[r²SCAN molecular dynamics] pristine Pt(111), one impact of a neutral 6.8 eV Xe atom, angle to normal: 45°, impact parameters: 0.92 Å and 1.05 Å (two top-layer Pt atoms), slab temperature: 0 K, depth origin: topmost host atom, positive downward (remark: one trajectory, not a mean): instantaneous depth of the bombarding particle 1.3 fs into the trajectory = -4.42 Å, instantaneous depth of the bombarding particle 24 fs into the trajectory = -3.90 Å, instantaneous depth of the bombarding particle 44.4 fs into the trajectory = -3.44 Å, instantaneous depth of the bombarding particle 64.9 fs into the trajectory = -2.98 Å, instantaneous depth of the bombarding particle 85.6 fs into the trajectory = -2.52 Å, instantaneous depth of the bombarding particle 107.4 fs into the trajectory = -2.10 Å
[r²SCAN molecular dynamics] Si(100)-(2×1), with one F on each dimer atom, one impact of a neutral 25 eV Ar atom, incident along the normal, on a line that passes 1.31 Å from Si 2.5 Å below the top and 0.63 Å from Si 3.9 Å below the top, slab at 0 K, depths below the host's highest atom, negative above it (remark: one trajectory, not a mean): instantaneous depth of the bombarding particle 37.4 fs into the trajectory = -0.10 Å, instantaneous depth of the bombarding particle 43.9 fs into the trajectory = 0.55 Å, instantaneous depth of the bombarding particle 54.1 fs into the trajectory = 1.44 Å, instantaneous depth of the bombarding particle 69.5 fs into the trajectory = 2.30 Å, instantaneous depth of the bombarding particle 215.6 fs into the trajectory = 3.98 Å, instantaneous depth of the bombarding particle 377.6 fs into the trajectory = 2.25 Å
[r²SCAN molecular dynamics] pristine W(100), one impact of a neutral 15 eV He atom, incidence along the surface normal, impact parameters of 1.45 Å and 1.70 Å with respect to two first-layer W atoms, surface temperature 0 K, depth counted downward from the top host atom (remark: one trajectory, not a mean): instantaneous depth of the bombarding particle 17 fs into the trajectory = 0.53 Å, instantaneous depth of the bombarding particle 18.9 fs into the trajectory = 0.49 Å, instantaneous depth of the bombarding particle 27.5 fs into the trajectory = -0.32 Å, instantaneous depth of the bombarding particle 33.5 fs into the trajectory = -1.14 Å, instantaneous depth of the bombarding particle 41.7 fs into the trajectory = -2.51 Å, instantaneous depth of the bombarding particle 47 fs into the trajectory = -3.44 Å
[r²SCAN molecular dynamics] C(0001) (graphite), one impact of a neutral 30 eV Ar atom, θi = 0° from the normal, aim point 0.1 Å off the center of the widest top-layer gap, impact parameter b = 1.32 Å (top C) and 1.36 Å (top C), T_slab = 0 K, depth = 0 at the topmost host atom, positive downward (remark: one trajectory, not a mean): instantaneous depth of the bombarding particle 64.2 fs into the trajectory = -1.66 Å, instantaneous depth of the bombarding particle 82.4 fs into the trajectory = -2.34 Å, instantaneous depth of the bombarding particle 98 fs into the trajectory = -2.95 Å
[r²SCAN molecular dynamics] pristine (-111) facet of m-HfO2, one impact of a neutral 5 eV O atom, perpendicular impact on a slab at 0 K, lateral offsets of 0.80 Å from O lying 1.2 Å below the uppermost host atom and 1.59 Å from Hf lying 1.2 Å below it, depth negative above that atom (remark: one trajectory, not a mean): instantaneous depth of the bombarding particle 46.1 fs into the trajectory = 0.54 Å, instantaneous depth of the bombarding particle 70.5 fs into the trajectory = 0.59 Å, instantaneous depth of the bombarding particle 94.2 fs into the trajectory = 0.92 Å, instantaneous depth of the bombarding particle 133 fs into the trajectory = 0.73 Å, instantaneous depth of the bombarding particle 201.3 fs into the trajectory = -0.09 Å, instantaneous depth of the bombarding particle 237 fs into the trajectory = 0.03 Å